Co2Pd in P-3m1, under -1% of biaxial strain in the (0001) plane ({111} on the underlying cubic axes) | MS2 (remark: doubtful: the average over energy may be far from the value at the Fermi level itself, and can even change the other way) | density of states N(E) averaged over approximately E<sub>F</sub> ± 0.4 eV 0.939 states/eV per atom | spin polarisation in the vicinity of the Fermi level -62.46 %
AuCuSn<sub>2</sub> in P-6m2, hexagonal, (11-20) surface, thickness t = 8.5 Å | PET-OMat-S (machine-learned potential) | γ<sub>surf</sub> 0.67 J/m²
GeSiN<sub>2</sub>O in P2<sub>1</sub>, monoclinic, S<sub>N</sub> defect (next to 2 Ge and 1 Si), 12.5% S-doped | PBE | total spin magnetic moment of the cell 1 Bohr magnetons | maximum atom-resolved spin moment 0.585 Bohr magnetons
Ti<sub>4</sub>GeC<sub>3</sub> in P-43m, cubic, P<sub>Ge</sub> defect, substituted fraction x = 1/4 | LDA | ΔE<sub>sub</sub> -2.33 eV
ordered Zn<sub>0.5</sub>Cd<sub>0.5</sub>Se in P-4m2, tetragonal | Stillinger-Weber (force field) | mean atomic volume 25.1 Å³ per atom
Cd4TeSe3 in P-43m | PET-OMAD-S (machine-learned potential) | elastic-constant Debye temperature T<sub>D</sub> 171.0 K
ordered SiAs<sub>0.5</sub>P<sub>0.5</sub>, sheet | SCAN (remark: doubtful) | electron affinity χ 3.83 eV
ordered CdS<sub>0.75</sub>Se<sub>0.25</sub> in P3m1, trigonal, (11-20) surface, thickness t = 6.4 Å | AM05 | electron affinity χ 3.87 eV